First-principles data

1. H migration along the O–Si⁴⁺–O path at a thick, rough Si(001)/SiO2 interface under -1.5% strain (model A, around site 1, Si–O–Si angles 118° and 170°): PET-MAD (a learned potential) E_form vs. the atom in crystalline Si -0.202 eV, migration energy 1.11 eV
2. O on W(110) exposed to 1000 L O2 at 350 K: PET-MAD (a learned potential) differential E_ads(O) at final coverage -4.42 eV, average adsorption energy per O atom -4.78 eV
3. Ge hopping along Si⁰-Si²⁺-O at a Si(110)/SiO2 interface, model D (entry 25: Si-Si 2.35 Å, Si-O-Si 134°): PET-MAD (a learned potential) E_form vs. the atom in crystalline Si 2.28 eV, migration energy 1.35 eV
4. In dopant occupying Si site 4 in plane 2 of an amorphous Ti0.62Si0.38 contact to Si (1 Ti and 4 Si nearest neighbors, sample 1): PET-MAD (a learned potential, unrelaxed) segregation energy with respect to a bulk site -0.607 eV
5. S diffusion in amorphous SiO2 via O–Si⁴⁺–NH with NH substituted for O (model A, around 28: ∠Si–O–Si = 126° and 147°): PET-MAD (a learned potential, repeats: 2x2x1) ΔE of the hop -0.918 eV, migration energy 2.69 eV
6. rhodium Σ11(113) boundary hosting sulfur in interstitial void no. 2: PET-MAD (a learned potential) average segregation energy per defect -0.836 eV, interfacial energy of the grain boundary -0.688 J m⁻², excess free volume 1.15 Å
7. Sb-doped a-Ti0.50(Si,Ge)0.50 contact on Si0.5Ge0.5 (sample 7, dopant on Si site 1 in the film, next to 1 Ge + 3 Si): PET-MAD (a learned potential, unrelaxed) segregation energy with respect to a bulk site -0.14 eV
8. Sb-on-Ge defect in atomic layer 4 (site 1, next to 4 Ge atoms) of the Ge/amorphous Ti0.50Ge0.50 junction, sample 2: a tunnelling model on r2SCAN (VASP, relaxed) log₁₀ of contact resistivity ρ_c in Ω-cm² -9.63
9. O→Si⁴⁺→Se hop of Ge around site 12 in Si(110)/SiO2 interface model D (Se on the O site, Si-O-Si bond angles of 128° and 127°): PET-MAD (a learned potential) E_form vs. the atom in crystalline Si 3.56 eV, ΔE of the hop -0.658 eV
10. O2 on O(1/4 ML)/Zn(1 ML)/W(110): PET-MAD (a learned potential) E_act (O2 diss.) 0.00 eV, adsorption energy of dissociatively adsorbed O2 -6.46 eV
11. As for Si in plane 4 (site 4, with 4 Si as neighbours) at a contact of amorphous Ti0.50Si0.50 on Si, sample 14: a tunnelling model on HSE06 (our DFT code, unrelaxed) log₁₀ of contact resistivity ρ_c in Ω-cm² -9.53
12. Σ13(320) grain boundary in rhodium with nitrogen replacing the host atom at the compressed site: r2SCAN average segregation energy per defect 0.0607 eV, interfacial energy of the grain boundary 1.60 J m⁻², excess free volume 0.713 Å, resistance-area product 0.6611 fΩ m²
13. Σ5(310) molybdenum grain boundary with co-segregated interstitial sulfur (site 1) and interstitial carbon (site 2): PET-MAD (a learned potential) average segregation energy per defect -2.13 eV, excess free volume 1.05 Å
14. second variant of the (10-14) grain boundary in ruthenium with carbon occupying interstice 2 and the loosely packed host atom missing: r2SCAN average segregation energy per defect -1.25 eV, interfacial energy of the grain boundary 2.09 J m⁻², excess free volume 0.811 Å, resistance-area product 0.691 fΩ m²
15. arsenic diffusion via the Si⁰–Si²⁺–O pathway at a rough SiO2/Si(001) interface (entry 27: d(Si–Si) = 2.45 Å, ∠Si–O–Si = 142°): r2SCAN (VASP, relaxed) E_form vs. the atom in crystalline Si 0.745 eV, ΔE of the hop 0.960 eV
16. atomic oxygen on the Al(111) surface: the mean of r2SCAN and BEEF-vdW E_ads(O) at 1/4 ML -4.46 eV, E_ads(O) from 1/4 to 1/2 ML -4.79 eV, differential O adsorption energy from 1/2 to 1 ML -5.11 eV, work function at 1/4 ML relative to the clean surface -0.068 eV, perpendicular O vibrational frequency at 1/4 ML 373 cm⁻¹, ΔE for exchanging the top two layers in the presence of oxygen 0.00 eV per atom
17. N hopping along Ge(for Si¹⁺)-B(for O)-Ge(for Si³⁺) at a Si(001)/SiO2 interface, model B (across 31: Si-O-Si 167°) at +10.0% strain: HSE06 ΔE of the hop -0.589 eV, migration energy 2.15 eV
18. second variant of the Σ13(320) molybdenum grain boundary with the atom at the small-volume site removed: LDA (CP2K, on a learned potential's structure) resistance-area product 0.7255 fΩ m²
19. oxygen adlayer on a Be(0001) slab at +6.5% strain with the second metal layer replaced by Co: PET-MAD (a learned potential) E_ads(O) at 1/4 ML -5.57 eV, E_ads(O) from 1/4 to 1/2 ML -5.59 eV, differential O adsorption energy from 1/2 to 1 ML -4.87 eV, perpendicular O vibrational frequency at 1/4 ML 476 cm⁻¹
20. Σ5(210) iridium grain boundary with co-segregated interstitial phosphorus (site 1) and interstitial sulfur (site 2): PET-MAD (a learned potential) average segregation energy per defect -1.59 eV, excess free volume 2.11 Å
21. C hopping along Si⁰-Ge(for Si³⁺)-NH(for O) at a Si(110)/SiO2 interface, model D (entry 28: Si-Si 2.34 Å, Si-O-Si 139°): PET-MAD (a learned potential) E_form vs. the atom in crystalline Si 1.35 eV, ΔE of the hop 1.74 eV
22. O2 on clean Pd(111): BEEF-vdW (Quantum ESPRESSO) E_act (O2 diss.) 0.083 eV, adsorption energy of dissociatively adsorbed O2 -1.95 eV, work function of the surface before the arrival of O2 5.42 eV
23. Si⁰→Si¹⁺→O hop of carbon at the (110)-oriented Si/SiO2 interface (structural model D, entry no. 50, Si–Si = 2.33 Å, Si–O–Si = 149°): PET-MAD (a learned potential) E_form vs. the atom in crystalline Si -0.0501 eV, migration energy 3.88 eV
24. Σ19(331) grain boundary in Cu with substitutional P at the loose site (2-fold supercell): PET-MAD (a learned potential) average segregation energy per defect -0.421 eV, interfacial energy of the grain boundary 0.67 J m⁻², excess free volume 0.725 Å
25. Al dopant occupying Si site 1 in layer 4 of an amorphous Ti0.50(Si,Ge)0.50 contact to Si0.5Ge0.5 (1 Ge and 3 Si nearest neighbors, sample 3): HSE06 (VASP, unrelaxed) segregation energy with respect to a bulk site -0.146 eV, ΔΦ_Bn 0.779 eV
26. Σ5 (310) grain boundary in tungsten with fluorine replacing the host atom at the spacious site: PET-MAD (a learned potential) average segregation energy per defect -3.75 eV, excess free volume 0.906 Å
27. O2 with 3/4 ML coadsorbed oxygen on an Ir(111)-supported Os monolayer at -1.5% strain: BEEF-vdW (Quantum ESPRESSO) E_act (O2 diss.) 0.50 eV, adsorption energy of dissociatively adsorbed O2 -2.27 eV
28. O on Ag(111) under +1% strain: r2SCAN (VASP, free layers: 2, k points: 12, layers: 6) E_ads(O) at 1/4 ML -0.586 eV, work function at 1/4 ML relative to the clean surface 1.2 eV
29. B dopant occupying Si site 1 in layer 5 of an amorphous Ti0.33(Si,Ge)0.67 contact to Si0.5Ge0.5 (1 Ge and 3 Si nearest neighbors, sample 4): r2SCAN change in volume relative to the undoped structure -11.4 Å^3, post-dopant-removal residual energy 0.0011 eV, magnitude of the volume change remaining once the dopant is removed 0.18 Å^3
30. Cu Σ13(320) grain boundary with substitutional S at the tight site in a 2-fold supercell: PET-MAD (a learned potential) average segregation energy per defect -0.0884 eV, interfacial energy of the grain boundary 0.802 J m⁻², excess free volume 0.536 Å
31. elimination of CO2 from H3Si-OCOF: OrbMol (a learned potential, on PBE0 structures) barrier 0.968 eV, reaction energy -0.872 eV
32. In dopant occupying Si site 1 in layer 4 of an amorphous Ti0.50(Si,Ge)0.50 contact to Si0.5Ge0.5 (2 Ge and 2 Si nearest neighbors, sample 17): PET-MAD (a learned potential, unrelaxed) segregation energy with respect to a bulk site -0.244 eV